Calculated properties

## AgGaGeS4 (I-4)
r²SCAN's bands fitted to HSE06's (with spin-orbit coupling) results
E_CBM − E_VBM of the bands used (HSE06+SOC): 3.06 eV

## Bi2O2S (Pnnm)
r²SCAN's bands fitted to HSE06's (with spin-orbit coupling) results
E_CBM − E_VBM of the bands used (HSE06+SOC): 1.23 eV